Computed values

- BiCaK (#129): HSE computed band gap 1.4 eV
- Cs2PbZn (#63): DD-RSH-CAM with spin-orbit coupling computed band gap 0.9 eV
- Al3PS3 (Cm), start: r²SCAN: GW (G0W0@r²SCAN) computed band gap 3.1 eV
- Br6ClHf2 (#12): HSE computed band gap 1.1 eV
- AgRbSe (#194): r²SCAN computed band gap 0.6 eV
- O11S2TeZn3 (#1): HSE computed band gap 5.8 eV
- F2Ni5O10V2 (#5): HSE computed band gap 2.0 eV
- O3U (#12): r²SCAN computed band gap 2.0 eV; vs measured: O3U (phase not stated): band gap = 2.3 eV
- AuIBr (P-1): optB86b-vdW computed band gap 0.0 eV
- ordered Sr0.5Ca0.5O2 (#88): HSE computed band gap 5.3 eV
- NNaSn (#186): r²SCANh computed band gap 1.9 eV
- F3LiPb (#99): r²SCAN+rVV10 computed band gap 4.3 eV
- AsCa2I (#166): HSE computed band gap 2.2 eV
- LiSn3Zr5 (#193): GGA-PBE computed band gap 0.0 eV
- CoTaTi (#70): GGA-PBE computed band gap 0.0 eV
- NiHf2Te2 (P-3m1): r²SCAN+rVV10 computed band gap 0.0 eV